Formula; Space group; Case; Theory; Remark; Formation energy [eV]
Ba-Ca-Al compound BaCa3Al8; R3m; neutral vacancy on the aluminum sublattice (site 3 of 4), 48-atom cell, from the pure elements; HSE; doubtful: it includes the strain energy of another functional's geometry; 1.22
lanthanum platinum aluminum silicide (La2Pt4AlSi3); C222; neutral vacancy on the platinum sublattice (site 3 of 3), 30-atom cell, from the pure elements; r²SCAN; -; 3.47